With rev-vdW-DF2, we obtain for Ru(cod)(CO)3 adsorbed on Ru(0001) precovered with 10.1 H per nm² (1.59 nm² cell, cod: 1,5-cyclooctadiene) (remark: a bond is so stretched that an adsorbate may be little more than its pieces; a ligand is bound by another atom than usual; the search may have missed a lower arrangement of the layer) a d<sub>min</sub>(Ru_ads-Ru_surf) of 2.77 Å, a d<sub>min</sub>(C–Ru), adsorbate C to surface Ru of 2.01 Å, a d<sub>min</sub>(O–Ru), adsorbate O to surface Ru of 2.14 Å, a maximum Ru-C bond length within the adsorbate of 2.40 Å, a longest C-C bond length in the adsorbate of 1.55 Å and a maximum C-O bond length within the adsorbate of 1.26 Å.